DFT results

CsFeI3 (space group P63/mmc) by r²SCAN+rVV10 → mean atomic volume 37.9 A^3/atom
Zr3Si2O4 (space group I4/mmm) by PBE → formation energy -2.31 eV atom⁻¹
Bi2O3 (space group Pna21) by r2SCAN → formation energy -1.23 eV atom⁻¹; vs measured: Bi2O3 (P21/c): formation enthalpy -1.199 eV/atom (298 K)
Ba3Tb8C4Cl14 (space group P-3) by r²SCAN+rVV10 → density 5.02 g/cm³
Rb2MnCl4F2 (space group I4/mmm) by r²SCAN+rVV10 → formation energy -2.20 eV atom⁻¹
chalcopyrite Ga0.5Al0.5As (space group I-42d) by HSE06 → calculated Eg^dir 2.08 eV
Cu3Ir4O12 (space group Im-3), double counting: following, kelvin: 600 by PBEsol+DMFT at 600 K, paramagnetic → band gap of the paramagnetic state from DMFT 0.0 eV, mass enhancement m*/m from DFT+DMFT 1.0, Sommerfeld constant per formula unit calculated within DMFT 62.4 mJ/(mol K²), maximum persistent local magnetic moment along one axis in the paramagnetic state (DMFT) 0.0 Bohr magnetons, maximum root-mean-square z component of the instantaneous local moment in DMFT 0.31 Bohr magnetons
Cs2CoH7 (space group Imm2) by r2SCAN → density 3.12 g/cm³, energy above the convex hull of competing phases -24 meV/atom, atomisation energy per atom 2.46 eV atom⁻¹